Simulation summary

Calculations on orthorhombic ordered Ta0.5Nb0.5 in #65 (+1.5% shear, axes [010] and [001]) with GGA-PBEsol yield a density of states within about 0.2 eV of the Fermi energy of 1.382 states/eV per atom, an average Fermi velocity of 5.428 10⁵ m/s, a strain energy of 0.647 meV atom⁻¹ and a shear stress of 0.874 GPa.

Calculations on rhombohedral ordered NaCl0.8Br0.2 in #166 with GGA-PBEsol yield a mean atomic volume of 22.7 A^3/atom.

Calculations on HfCoB2 in I-4m2 with SevenNet-l3i5 (machine-learned potential) (remark: doubtful: it relaxed to a cell whose proportions differ from the given one's by over 8%) yield an incompressibility of 243 GPa.

With PBE+D3(BJ), we obtain for monoclinic AgInCl4 in #12 (remark: doubtful) a reciprocal of the direction-averaged inverse hole effective mass of 2.614 m_e.

Calculations on MgCdZnS3 in P3m1 with GGA-PBE yield a formation energy of -0.93 eV per atom.

Calculations on tetragonal La3FeAl2O9 in #123 with CHGNet 0.3.0 (machine-learned potential) yield an incompressibility of 178 GPa.

Calculations on tetragonal InNaO in #123 ((001)-plane biaxial strain: +1%) with PET-OMAD-S (machine-learned potential) yield a mean atomic volume of 17.0 A^3/atom.

Calculations on Cs4SnS4 in P-43m with GGA-PBE yield a CBM effective mass of 0.50 m_e.

With GGA-PBEsol, we obtain for tetragonal CaMgTe2Se8 in #82 (at p = 2 GPa) a volume change of -3.452 %.

Calculations on HfZrO4 in P-4m2 with GGA-PBEsol yield a unit-cell parameter a of 3.567 Å, a unit-cell parameter c of 5.160 Å, a mass density of 8.442 g/cm³ and an average nearest-neighbor distance ⟨dNN⟩ of 2.062 Å.

Calculations on monoclinic MnFe4Pt5 in #10 with GGA-PBE (remark: not the ground state; doubtful: it includes the strain energy of another functional's geometry) yield a formation energy of -0.23 eV per atom.

With GGA-PBEsol, we obtain for orthorhombic Ti3MoAl8 in #44 (-3% strain applied along the [100] axis) a calculated E_gap of 0.00 eV.